DFT results

AuS3Sb (space group C2/c) by PBE -> average volume per atom 24 Å^3/atom
half-Heusler PtSnTi by LDA -> electron band mass 0.55 mₑ
gallium antimonide (GaSb) by PBEsol+D3 -> average volume per atom 29 Å^3/atom
tungsten molybdenum telluride (WMoTe4), 2D form, ε_biax = +1% in plane by PBEsol (remark: without LO-TO splitting) -> highest-frequency Γ mode without LO–TO splitting 285 cm^-1
MoS3SeW (space group P3m1), under an applied pressure of 1 GPa by PBE0@PBE -> computed bandgap energy 1.8 eV
rock-salt GaTe (space group Fm-3m), at 4 GPa by PBE -> electronic DOS in a window of about ±0.2 eV centered on the Fermi energy 0.355 states/eV per atom
NiAl2 (space group P-3m1) by r2SCAN (remark: doubtful) -> Fermi velocity averaged over the Fermi surface 6.087 10⁵ m/s
strontium titanium ruthenium sulfide (Sr2TiRuS6) (space group I4/m) by MACE-MPA-0 (machine-learned potential) (remark: without LO-TO splitting) -> highest-frequency Γ mode without LO–TO splitting 381 cm^-1